[r2SCAN] Ba2O (#129): bulk elastic modulus = 19 GPa